When a Si vacancy near the interface of pseudomorphic Si0.75Ge0.25 on Si(001) (in Si0.75Ge0.25, 3.4 Å from interface 1, bonded to 4 Si atoms) is calculated with r²SCAN (remark: one site in one model; one charge is only metastable; a nearby site is lower; a lower state of another sort isn't counted; the same calculation in HSE06 missed its lab check), the transition level above valence band of Si0.75Ge0.25 (+1/0) is -0.23 eV and the transition level above valence band of Si0.75Ge0.25 (-1/-2) is -0.08 eV. We ran LDA on r2SCAN+rVV10 geometries on wurtzite AlN with Ce replacing Al at the 180° domain wall on (11-20) (wall: armchair IDB, defect charge: +1, wall area per defect: 107 Å²) (remark: not checked against measurements; uncorrected for its images' field, which can attract the wall) and found that its binding energy to the wall (positive if they attract) is 0.110 eV and its size of its energy difference between the two domains is 0.000 eV. When orthorhombic Ni2Ge (after r2SCAN structural relaxation, unit cell with b < a < c) is calculated with PBEsol + Boltzmann transport with a constant mean free path (remark: the same calculation in r2SCAN missed its lab check; the mean Hall coefficient's sign depends on the scattering that is assumed), the ordinary weak-field Hall coefficient at 295 K (negative if electron-like) (field along a) is -0.348 ×10⁻¹⁰ m³/C, the ordinary weak-field Hall coefficient at 295 K (negative if electron-like) (field along b) is -1.88 ×10⁻¹⁰ m³/C, the ordinary weak-field Hall coefficient at 295 K (negative if electron-like) (field along c) is -0.060 ×10⁻¹⁰ m³/C and the ordinary weak-field Hall coefficient at 295 K (negative if electron-like) (averaged over directions) is -0.764 ×10⁻¹⁰ m³/C. When C replacing Si next to N replacing O in α-quartz SiO2 (P3_221, trigonal) (charge 0, spin 1/2, about C1 symmetry, nucleus: C with 3 O at 1.39 Å and 1 N at 1.43 Å, part of the defect, 1.43 Å from the atom with the most spin) is calculated with PBEsol on HSE06 geometries, the isotropic ¹³C hyperfine coupling a is -25.0 MHz, the axial ¹³C hyperfine coupling b (A∥ = a + 2b) is 1.97 MHz and the net spin on the atom (in its Voronoi cell) is -0.005 electrons. When the Pd + Lu system (two neutral atoms in free space) (state: lowest found, energy reference: free atoms) is calculated with scalar-relativistic MP2 (remark: not checked against measurements), the interaction energy (1.4 Å apart) is 28.28 eV, the interaction energy (1.5 Å apart) is 15.75 eV, the interaction energy (1.6 Å apart) is 7.877 eV, the interaction energy (1.8 Å apart) is -0.017 eV, the interaction energy (2 Å apart) is -2.827 eV and the interaction energy (2.2 Å apart) is -3.579 eV. We ran HSE06 on interstitial chlorine in amorphous indium zinc oxide (In:Zn = 5:1) (at a site where it rests at charge -1 as a chloride ion, with Cl bonded to Zn at 2.41 Å, Zn at 2.42 Å, In at 2.83 Å, Fermi level at the conduction band minimum, against ½Cl2) (remark: a learned potential made the glass; not checked against measurements; one site in one model) and found that its formation energy (charge -1) is -0.82 eV. We ran r2SCAN on r2SCAN+rVV10 geometries on the reaction Si-C + H2 → Si-H + H-C of one molecule with one Si-C bond in amorphous SiOCN with 11% H (modelled as Si40O40N18C10H14) (mean over 3 typical bonds) (remark: the same calculation in r2SCAN+rVV10 missed its lab check on reaction energies; the glass is a bond-switching model) and found that its reaction energy (from the free gas and the empty glass, negative if favourable) is 1.25 eV. When Ga replacing Hf in HfZrO4 (Pc, monoclinic) (polar orthorhombic phase, Hf and Zr in alternate (001) planes, charge 0, spin 1/2, about C1 symmetry, nucleus: Ga with 6 O at 1.98 to 2.05 Å, part of the defect, 2.03 Å from the atom with the most spin) is calculated with PBEsol on HSE06 geometries (remark: a lower, rearranged state exists), the quadrupole coupling eQVzz/h of ⁶⁹Ga is 11.3 MHz and the net spin on the atom (in its Voronoi cell) is -0.007 electrons.